At the r²SCAN+U level, orthorhombic CrO₄Rh (Cmmm) shows a Cr 3d electron count per atom (filled states) of 4.0, a normalized first moment of the occupied Cr 3d projected density of states about E_F of -3.20 eV, a Rh 4d electron count per atom (filled states) of 6.9, a normalized first moment of the occupied Rh 4d projected density of states about E_F of -3.50 eV, an O 2p electron count per atom (filled states) of 4.8 and a normalized first moment of the occupied O 2p projected density of states about E_F of -4.05 eV.

At the r2SCAN meta-GGA level, monoclinic GdO₄Ta (P2/c) shows an O 2p electron count per atom (filled states) of 4.9 and a VBM-referenced center of mass of the occupied O 2p partial DOS of -2.12 eV.

At the r2SCAN meta-GGA level, LaTcSi (P4/nmm) shows a La 5d electron count per atom (filled states) of 2.2, a normalized first moment of the occupied La 5d projected density of states about E_F of -2.19 eV, a La 4f electron count per atom (filled states) of 0.2, a normalized first moment of the occupied La 4f projected density of states about E_F of -1.64 eV, a Tc 4d electron count per atom (filled states) of 6.3 and a normalized first moment of the occupied Tc 4d projected density of states about E_F of -2.07 eV.

According to r²SCAN+U, tetragonal Cu₂F₈NaYb (I422) has a F 2p electron count per atom (filled states) of 5.7 and a VBM-referenced center of mass of the occupied F 2p partial DOS of -3.00 eV.

At the r²SCAN+rVV10 level, triclinic C₁₈H₁₆BrS₈ (P1̄) shows a C 2p electron count per atom (filled states) of 3.1, a H 1s electron count per atom (filled states) of 0.7, a normalized first moment of the occupied H 1s projected density of states about E_F of -6.88 eV, a S 3p electron count per atom (filled states) of 3.9, a Br 4p electron count per atom (filled states) of 5.7 and a normalized first moment of the occupied Br 4p projected density of states about E_F of -1.88 eV.

According to r2SCAN meta-GGA, rhombohedral Al₈Eu₃Gd (R3m) has a Eu 5d electron count per atom (filled states) of 1.9, a normalized first moment of the occupied Eu 5d projected density of states about E_F of -2.28 eV, a Eu 4f electron count per atom (filled states) of 6.8, a normalized first moment of the occupied Eu 4f projected density of states about E_F of -0.40 eV, a Gd 5d electron count per atom (filled states) of 2.2 and a normalized first moment of the occupied Gd 5d projected density of states about E_F of -1.87 eV.

At the r2SCAN meta-GGA level, tetragonal Cu₂InY₂ (P4/mbm) shows an Y 4d electron count per atom (filled states) of 2.2, a normalized first moment of the occupied Y 4d projected density of states about E_F of -2.07 eV, a Cu 3d electron count per atom (filled states) of 9.7, a normalized first moment of the occupied Cu 3d projected density of states about E_F of -3.33 eV, an In 5s electron count per atom (filled states) of 1.2 and a normalized first moment of the occupied In 5s projected density of states about E_F of -5.75 eV.

At the r2SCAN meta-GGA level, V3Mo3Si2 (Pmm2) shows a V 3d electron count per atom (filled states) of 4.0, a normalized first moment of the occupied V 3d projected density of states about E_F of -1.82 eV, a Mo 4d electron count per atom (filled states) of 5.4, a normalized first moment of the occupied Mo 4d projected density of states about E_F of -2.79 eV, a Si 3p electron count per atom (filled states) of 3.0 and a normalized first moment of the occupied Si 3p projected density of states about E_F of -3.95 eV.

At the r²SCAN+U level, monoclinic Br₅Ce₂ (P2₁/m) shows a Ce 5d electron count per atom (filled states) of 1.6, a Ce 4f electron count per atom (filled states) of 1.3, a VBM-referenced center of mass of the occupied Ce 4f partial DOS of -1.35 eV, a Br 4p electron count per atom (filled states) of 5.3 and a VBM-referenced center of mass of the occupied Br 4p partial DOS of -4.52 eV.

At the r2SCAN meta-GGA level, tetragonal ordered ZrRhCuIn₀.₅Al₀.₅ (P4̄m2) shows a Zr 4d electron count per atom (filled states) of 3.1, a normalized first moment of the occupied Zr 4d projected density of states about E_F of -2.59 eV, a Rh 4d electron count per atom (filled states) of 8.4, a normalized first moment of the occupied Rh 4d projected density of states about E_F of -2.69 eV, a Cu 3d electron count per atom (filled states) of 9.7 and a normalized first moment of the occupied Cu 3d projected density of states about E_F of -3.38 eV.

According to r2SCAN meta-GGA, hexagonal Ga₃Ir₂NiZr₃ (P6̄2m) has a Ga 4s electron count per atom (filled states) of 1.2, a normalized first moment of the occupied Ga 4s projected density of states about E_F of -6.89 eV, a Ga 4p electron count per atom (filled states) of 2.4 and a normalized first moment of the occupied Ga 4p projected density of states about E_F of -3.02 eV.

At the r2SCAN meta-GGA level, rhombohedral ordered Sr₃.₅Ca₀.₅IrO₆ (R32) shows an Ir 5d electron count per atom (filled states) of 6.8, a VBM-referenced center of mass of the occupied Ir 5d partial DOS of -3.57 eV, an O 2p electron count per atom (filled states) of 5.2 and a VBM-referenced center of mass of the occupied O 2p partial DOS of -3.34 eV.

According to r²SCAN+rVV10, CsRbAgBi (P21/m) has a Bi 6s electron count per atom (filled states) of 1.8, a VBM-referenced center of mass of the occupied Bi 6s partial DOS of -9.66 eV, a Bi 6p electron count per atom (filled states) of 4.5 and a VBM-referenced center of mass of the occupied Bi 6p partial DOS of -0.78 eV.

At the r2SCAN meta-GGA level, tetragonal Al₄La₂MgPd₃ (P4̄m2) shows an Al 3p electron count per atom (filled states) of 2.2 and a normalized first moment of the occupied Al 3p projected density of states about E_F of -2.29 eV.

At the r2SCAN meta-GGA level, monoclinic Cu₂InMg₂ (C2/m) shows a Cu 3d electron count per atom (filled states) of 9.8, a normalized first moment of the occupied Cu 3d projected density of states about E_F of -3.30 eV, an In 5s electron count per atom (filled states) of 1.5, a normalized first moment of the occupied In 5s projected density of states about E_F of -6.08 eV, an In 5p electron count per atom (filled states) of 3.4 and a normalized first moment of the occupied In 5p projected density of states about E_F of -2.98 eV.

According to r2SCAN meta-GGA, hexagonal Ge₃La₅Ni (P6₃/mcm) has a La 5d electron count per atom (filled states) of 2.0, a normalized first moment of the occupied La 5d projected density of states about E_F of -1.93 eV, a La 4f electron count per atom (filled states) of 0.2, a normalized first moment of the occupied La 4f projected density of states about E_F of -1.40 eV, a Ni 3d electron count per atom (filled states) of 8.9 and a normalized first moment of the occupied Ni 3d projected density of states about E_F of -2.11 eV.

At the r²SCAN+U level, CuCr2O4 (I41/amd) shows a Cu 3d electron count per atom (filled states) of 9.3, a VBM-referenced center of mass of the occupied Cu 3d partial DOS of -2.16 eV, a Cr 3d electron count per atom (filled states) of 4.1, a VBM-referenced center of mass of the occupied Cr 3d partial DOS of -2.71 eV, an O 2p electron count per atom (filled states) of 5.0 and a VBM-referenced center of mass of the occupied O 2p partial DOS of -4.30 eV.

At the r2SCAN meta-GGA level, Ti4MnIn3 (P4/mmm) shows a Ti 3d electron count per atom (filled states) of 2.9, a normalized first moment of the occupied Ti 3d projected density of states about E_F of -1.57 eV, a Mn 3d electron count per atom (filled states) of 6.0, a normalized first moment of the occupied Mn 3d projected density of states about E_F of -1.88 eV, an In 5s electron count per atom (filled states) of 1.1 and a normalized first moment of the occupied In 5s projected density of states about E_F of -6.30 eV.

At the r²SCAN+rVV10 level, TeSe (Cmcm) shows a Te 5s electron count per atom (filled states) of 1.9, a normalized first moment of the occupied Te 5s projected density of states about E_F of -11.63 eV, a Te 5p electron count per atom (filled states) of 3.8, a normalized first moment of the occupied Te 5p projected density of states about E_F of -3.70 eV, a Se 4p electron count per atom (filled states) of 4.3 and a normalized first moment of the occupied Se 4p projected density of states about E_F of -3.31 eV.

According to r2SCAN meta-GGA, triclinic Ga₂In₃Sn₃ (P1̄) has a Ga 4p electron count per atom (filled states) of 1.9, a normalized first moment of the occupied Ga 4p projected density of states about E_F of -4.00 eV, a Sn 5s electron count per atom (filled states) of 1.5, a normalized first moment of the occupied Sn 5s projected density of states about E_F of -6.73 eV, a Sn 5p electron count per atom (filled states) of 2.4 and a normalized first moment of the occupied Sn 5p projected density of states about E_F of -2.99 eV.

At the r2SCAN meta-GGA level, LiBiAs2O7 (C2) shows an As 4p electron count per atom (filled states) of 1.2, a VBM-referenced center of mass of the occupied As 4p partial DOS of -5.22 eV, an O 2p electron count per atom (filled states) of 5.0 and a VBM-referenced center of mass of the occupied O 2p partial DOS of -2.92 eV.

According to r²SCAN+U, monoclinic CuGe₂MgO₆ (C2/c) has a Cu 3d electron count per atom (filled states) of 9.2, a VBM-referenced center of mass of the occupied Cu 3d partial DOS of -3.49 eV, a Ge 4s electron count per atom (filled states) of 0.5, a VBM-referenced center of mass of the occupied Ge 4s partial DOS of -8.14 eV, a Ge 4p electron count per atom (filled states) of 1.0 and a VBM-referenced center of mass of the occupied Ge 4p partial DOS of -5.02 eV.

According to r²SCAN+U, orthorhombic MnO₈Sn₂Te (Cmmm) has a Te 5s electron count per atom (filled states) of 0.7, a normalized first moment of the occupied Te 5s projected density of states about E_F of -12.20 eV, a Te 5p electron count per atom (filled states) of 1.3, a normalized first moment of the occupied Te 5p projected density of states about E_F of -8.06 eV, an O 2p electron count per atom (filled states) of 5.0 and a normalized first moment of the occupied O 2p projected density of states about E_F of -4.79 eV.

According to r²SCAN+rVV10, monoclinic C₆H₆ClN (P2₁/c) has a Cl 3p electron count per atom (filled states) of 5.2 and a VBM-referenced center of mass of the occupied Cl 3p partial DOS of -2.20 eV.

According to r²SCAN+U+rVV10, Fr2VCl6 (I4/mmm) has a V 3d electron count per atom (filled states) of 3.3, a VBM-referenced center of mass of the occupied V 3d partial DOS of -2.60 eV, a Cl 3p electron count per atom (filled states) of 5.5 and a VBM-referenced center of mass of the occupied Cl 3p partial DOS of -1.79 eV.

At the r2SCAN meta-GGA level, hexagonal La₂SrZn₆ (P6/mmm) shows a La 5d electron count per atom (filled states) of 2.8, a normalized first moment of the occupied La 5d projected density of states about E_F of -1.79 eV, a La 4f electron count per atom (filled states) of 0.2, a normalized first moment of the occupied La 4f projected density of states about E_F of -1.05 eV, a Zn 3d electron count per atom (filled states) of 10 and a normalized first moment of the occupied Zn 3d projected density of states about E_F of -7.26 eV.

At the r2SCAN meta-GGA level, trigonal Ir₂Ni₂Rh (P3̄m1) shows a Ni 3d electron count per atom (filled states) of 8.7, a normalized first moment of the occupied Ni 3d projected density of states about E_F of -2.17 eV, a Rh 4d electron count per atom (filled states) of 8.2, a normalized first moment of the occupied Rh 4d projected density of states about E_F of -3.29 eV, an Ir 5d electron count per atom (filled states) of 7.9 and a normalized first moment of the occupied Ir 5d projected density of states about E_F of -3.79 eV.

According to r2SCAN meta-GGA, trigonal CaO₆SiTe (P312) has an O 2p electron count per atom (filled states) of 5.1 and a VBM-referenced center of mass of the occupied O 2p partial DOS of -2.19 eV.

At the r2SCAN meta-GGA level, tetragonal In₃MnNi₁₂ (P4/mmm) shows an In 5p electron count per atom (filled states) of 2.5 and a normalized first moment of the occupied In 5p projected density of states about E_F of -4.06 eV.

At the r2SCAN meta-GGA level, FeCoRh (I4mm) shows a Fe 3d electron count per atom (filled states) of 6.6, a normalized first moment of the occupied Fe 3d projected density of states about E_F of -3.35 eV, a Co 3d electron count per atom (filled states) of 7.7, a normalized first moment of the occupied Co 3d projected density of states about E_F of -2.86 eV, a Rh 4d electron count per atom (filled states) of 8.4 and a normalized first moment of the occupied Rh 4d projected density of states about E_F of -2.98 eV.

According to r2SCAN meta-GGA, hexagonal BPd₃ (P6₃22) has a Pd 4d electron count per atom (filled states) of 9.2, a normalized first moment of the occupied Pd 4d projected density of states about E_F of -3.11 eV, a B 2p electron count per atom (filled states) of 2.3 and a normalized first moment of the occupied B 2p projected density of states about E_F of -4.90 eV.

According to r²SCAN+rVV10, triclinic C₁₄H₁₄N₁₂O₆Zn (P1̄) has a N 2p electron count per atom (filled states) of 3.2, a VBM-referenced center of mass of the occupied N 2p partial DOS of -4.29 eV, a H 1s electron count per atom (filled states) of 0.6 and a VBM-referenced center of mass of the occupied H 1s partial DOS of -6.01 eV.